Simulation summary

| compound | space group | system | theory | remark | lowest zone-centre optic mode frequency (negative when imaginary) [cm^-1] |
|---|---|---|---|---|---|
| hexagonal Na6SbBi | P-6m2 | - | PBEsol | - | 39.31 |
| BaPbZr2O6 | P4mm | - | PBEsol | - | -83.77 |
| orthorhombic NbW2MoSe8 | Pmm2 | - | GFN1-xTB (tight binding) | - | 18.29 |
| Ga3AlAs4 | Amm2 | +6.75% shear strain between [100] and [010] | MACE-MPA-0 (machine-learned potential) | - | 59.83 |
| monoclinic PdP2 | C2/c | (001) in-plane biaxial strain of +1.5%, no out-of-plane cell relaxation | PET-OMat-S (machine-learned potential) | - | 124.1 |
| NiAs-type AlP | P63/mmc | ε_biax = -0.5% in the (0001) plane | PET-OMat-S (machine-learned potential) | - | 171.0 |
| Al2AsSb | R3m | - | PBEsol | - | 56.44 |
| tetragonal ordered Ga0.5Al0.5Bi | P-4m2 | - | PBE+D3(BJ) | - | 31.65 |
| trigonal MnI2 | P-3m1 | - | LDA | not the ground state | 69.79 |
| rhombohedral YAlO3 | R-3c | ε_biax = +1% in the (0001) plane | PBEsol | doubtful | 42.89 |
| trigonal AgAlTe2 | P-3m1 | ε_biax = +3% in the (0001) plane | PBE | - | 38.87 |
| tetragonal Na2CoMnO4 | I-4m2 | - | PET-OMat-S (machine-learned potential) | - | -92.04 |